Calculated properties

Q: What does GGA-PBEsol give for Fe₂Mn (Cmcm, orthorhombic)?
A: The ρ_calc is 9.217 g cm⁻³, the average nearest-neighbor distance ⟨dNN⟩ is 2.413 angstrom, the unit-cell parameter a is 3.421 angstrom, the length of lattice vector b is 10.25 angstrom, the c is 3.424 angstrom and the avg. NN distance at the Mn site (12 neighbors) is 2.420 angstrom.